We ran r2SCAN meta-GGA on the (Li$_{Zn}$–Li$_{Zn}$) defect complex in sphalerite zinc selenide (defect charge 0, Cs point symmetry) and found that its mean distance from Li to 2 Se neighbours (for the defect's Li with the shorter distance to its nearest Se, 64-site cell, one k-point) is 2.374 Å, its mean distance from Li to 3 Se neighbours (for the defect's Li with the longer distance to its nearest Se, 64-site cell, one k-point) is 2.435 Å and its net spin moment is 0 μB.